Simulation summary

orthorhombic CsScF₄ (space group Cmcm) was studied in r²SCAN, where its electron mass (along a) equals 1.3 m_e and its electron mass (along c) equals 1.4 m_e. triclinic C₃₂H₃₆N₂O₄S₂ (space group P-1) was studied in r2SCAN+rVV10, where its electron mass (at 17° from a) equals 1.4 m_e and its electron mass (at 7° from b) equals 6.4 m_e. Within r²SCAN, AuCrS2 (space group R3m) is found to have an electron mass (in the ab plane) of 0.76 m_e and an electron mass (along c) of 0.61 m_e. Within r2SCAN+rVV10, rhombohedral ordered Cs₀.₅K₀.₅I₀.₅Br₀.₅ (space group R3m) is found to have an electron mass (in the ab plane) of 0.38 m_e and an electron mass (along c) of 0.37 m_e. Within r²SCAN, monoclinic Cu₂MgSiSe₃S (space group Cm) is found to have an electron mass (along b) of 0.20 m_e, an electron mass (at 26° from c) of 0.21 m_e and an electron mass (at 26° from the normal to the bc plane) of 0.21 m_e. K2Sc2PaSe6 (space group C2/m) was studied in r2SCAN+rVV10, where its electron mass (at 9° from a) equals 1.0 m_e, its electron mass (along b) equals 1.5 m_e and its electron mass (at 9° from the normal to the ab plane) equals 1.9 m_e. MnMoSe4 (space group P-6m2) was studied in r2SCAN+rVV10, where its electron mass (in the ab plane) equals 1.6 m_e and its electron mass (along c) equals 2.2 m_e. Within r²SCAN, Li4Y3BiS8 (space group R-3m) is found to have an electron mass (in the ab plane) of 0.58 m_e and an electron mass (along c) of 0.73 m_e. Within r2SCAN+U+rVV10, monoclinic CsMgMnCl₆ (space group C2) is found to have an electron mass (along b) of 5.8 m_e, an electron mass (along [101]) of 6.8 m_e and an electron mass (at 9° from [10−1]) of 40 m_e. orthorhombic Ca₂GeS₄ (space group Fddd) was studied in r2SCAN+rVV10, where its electron mass (along b) equals 0.30 m_e, its electron mass (along c) equals 1.2 m_e and its electron mass (along a) equals 1.7 m_e. Within r2SCAN+U, monoclinic V₃Si₂O₈ (space group Pc) is found to have an electron mass (along b) of 4.6 m_e. Within r²SCAN, tetragonal Ba₂AlO₃F (space group P4/nmm) is found to have an electron mass (in the ab plane) of 0.48 m_e and an electron mass (along c) of 1.2 m_e.